Simulation summary

At the r²SCAN level, Sr2In3Ga5 (#115) shows a CIELAB lightness L* of 81, a CIE a* of 3, a CIE 1976 b* coordinate of -3 and a C* (CIELAB color) of 4.
According to r²SCAN, Zr3Ni2CuAl3 (#189) has a CIELAB lightness L* of 81, a CIE a* of -1, a CIE 1976 b* coordinate of 2 and a C* (CIELAB color) of 2.
According to r²SCAN, Zr4RhIr2 (#166) has a CIELAB lightness L* of 73, a CIE a* of 5, a CIE 1976 b* coordinate of 6 and a C* (CIELAB color) of 7.
According to r²SCAN, Hf3Pd12Au (#123) has a CIELAB lightness L* of 82, a CIE a* of -4, a CIE 1976 b* coordinate of -1 and a C* (CIELAB color) of 4.
According to r²SCAN, Ca6Ag5Al (#71) has a CIELAB lightness L* of 78, a CIE a* of 2, a CIE 1976 b* coordinate of 9 and a C* (CIELAB color) of 9.
According to r²SCAN, Ba2AgSn3 (Fmmm) has a CIELAB lightness L* of 74, a CIE a* of 1, a CIE 1976 b* coordinate of 6 and a C* (CIELAB color) of 6.
At the r²SCAN level, BaMg4Zn (#51) shows a CIELAB lightness L* of 87, a CIE a* of -1, a CIE 1976 b* coordinate of -1 and a C* (CIELAB color) of 1.
At the r²SCAN level, La2Pd2Cu (Immm) shows a CIELAB lightness L* of 75, a CIE a* of 6, a CIE 1976 b* coordinate of 4 and a C* (CIELAB color) of 7.
At the r²SCAN level, Sr3Ga4 (#63) shows a CIELAB lightness L* of 81, a CIE a* of -1, a CIE 1976 b* coordinate of 6 and a C* (CIELAB color) of 6.
According to r²SCAN, V3MnAl2 (#99) has a CIELAB lightness L* of 78, a CIE a* of 0.00, a CIE 1976 b* coordinate of 1 and a C* (CIELAB color) of 1.
According to r²SCAN+rVV10, Sb4S3 (#166) has a CIELAB lightness L* of 78, a CIE a* of -2, a CIE 1976 b* coordinate of -1 and a C* (CIELAB color) of 2.
At the r²SCAN level, La2In2Sn (#12) shows a CIELAB lightness L* of 76, a CIE a* of -1, a CIE 1976 b* coordinate of 1 and a C* (CIELAB color) of 2.
According to r²SCAN, LiTb5Sn3 (#193) has a CIELAB lightness L* of 74, a CIE a* of 1, a CIE 1976 b* coordinate of 5 and a C* (CIELAB color) of 5.
At the r²SCAN level, Sr2PdAuIn4 (#38) shows a CIELAB lightness L* of 79, a CIE a* of -3, a CIE 1976 b* coordinate of -1 and a C* (CIELAB color) of 3.
At the r²SCAN level, TiPdCuSn (#216) shows a CIELAB lightness L* of 69, a CIE a* of 11, a CIE 1976 b* coordinate of -10 and a C* (CIELAB color) of 15.
At the r²SCAN level, RuSbP (#14) shows a CIELAB lightness L* of 70, a CIE a* of 0.00, a CIE 1976 b* coordinate of -2 and a C* (CIELAB color) of 2.
According to r²SCAN, VMn2Zn (P4/mmm) has a CIELAB lightness L* of 77, a CIE a* of -3, a CIE 1976 b* coordinate of -3 and a C* (CIELAB color) of 4.
According to r²SCAN, Pt5Zn2Si (#55) has a CIELAB lightness L* of 83, a CIE a* of -1, a CIE 1976 b* coordinate of 6 and a C* (CIELAB color) of 6.
At the r²SCAN level, DyPtIn (#189) shows a CIELAB lightness L* of 76, a CIE a* of -1, a CIE 1976 b* coordinate of -1 and a C* (CIELAB color) of 2.
At the r²SCAN level, Ag8Te2S (C2/m) shows a CIELAB lightness L* of 67, a CIE a* of -4, a CIE 1976 b* coordinate of 0.00 and a C* (CIELAB color) of 4.
According to r²SCAN, HfRhAu (#129) has a CIELAB lightness L* of 70, a CIE a* of -5, a CIE 1976 b* coordinate of -3 and a C* (CIELAB color) of 5.
At the r²SCAN+rVV10 level, Y8P3Te3Se (R-3m) shows a CIELAB lightness L* of 58, a CIE a* of 3, a CIE 1976 b* coordinate of -2 and a C* (CIELAB color) of 4.
At the r²SCAN level, ScMgAg (#189) shows a CIELAB lightness L* of 82, a CIE a* of 1, a CIE 1976 b* coordinate of 8 and a C* (CIELAB color) of 8.
According to r²SCAN, SrZn11Al (#12) has a CIELAB lightness L* of 90, a CIE a* of -1, a CIE 1976 b* coordinate of -1 and a C* (CIELAB color) of 1.